Simulation summary

At the r²SCAN level, hcp Ru(10-10) capped with a thin melt-quenched SiOCH layer (layer of 63 atoms per nm², mean of 2 samples, cut with its top layer 0.78 Å above the next, 92 Å² surface cell) (remark: a learned potential made the layer) shows a mean Ru-C bond length between added atoms and the substrate of 2.12 Å, a mean Ru-H bond length between added atoms and the substrate of 1.85 Å and a mean Ru-O bond length between added atoms and the substrate of 2.28 Å.